Calculated properties

amorphous Ta₂O₅ surface with an OH density of 4.7 nm⁻², bis(acetylacetonato)dioxomolybdenum adsorbed, cell footprint 1.27 nm² by rev-vdW-DF2//r2SCAN+rVV10 (remark: not checked against measurements; one patch of a glass that a learned potential made; the slab has a lower form) => molecular adsorption energy (negative if bound) -1.65 eV